r2SCAN+U gives Cs3VCl6·4H2O [Immm] a CBM effective mass of 20.00 m0.
r2SCAN+rVV10 gives monoclinic C18H8F6N2 [P21/c] a CBM effective mass of 4.80 m0.
r2SCAN+rVV10 gives FrTlCl2 [R-3m] a CBM effective mass of 0.46 m0.
r²SCAN predicts that orthorhombic PbB5O7F3 [Cmc21] has a CBM effective mass of 3.30 m0.
r2SCAN+rVV10 predicts that monoclinic Tl3Sc2PuSe6 [C2/m] has a CBM effective mass of 13.00 m0.
r2SCAN+rVV10 predicts that tetragonal CsNaTe [P4/nmm] has a CBM effective mass of 0.26 m0.
r2SCAN+U+rVV10 predicts that trigonal Bi3Mn4O12(NO3) [P312] has a CBM effective mass of 6.90 m0.
r2SCAN+U predicts that monoclinic SrMn(SeO3)2 [P21/c] has a CBM effective mass of 6.30 m0.